OFR2 run on Ga₆Zr (space group Fm-3m) finished: formation energy per atom = -0.21 eV per atom
DFT-PBEsol run on Cd₃MgSeTe₃ (space group Amm2) finished: formation energy per atom = -0.52 eV per atom
RPA@r²SCAN run on Ni2N (space group P42/mnm) finished: formation energy per atom = 0.30 eV per atom
DFT-PBEsol run on TaSiAs (space group P3₁12) finished: formation energy per atom = -0.32 eV per atom